Calculated properties

With r2SCAN, we obtain for Li2RhH2 (space group I4/mmm) a Drude plasma frequency calculated with r2SCAN of 5.34 eV, a r2SCAN square-wire resistivity ρ (w = 8 nm, T = 300 K) of 13.0 μΩ cm, a ρ_ph(77 K) from Ziman's formula with r2SCAN of 1.83 μΩ cm, a temperature coefficient of the phonon-limited resistivity at 300 K in r2SCAN of 0.367 % per K, a τ_Drude(300 K) of 15.8 fs and a ratio of the largest to the smallest principal resistivity calculated with r2SCAN of 77.52.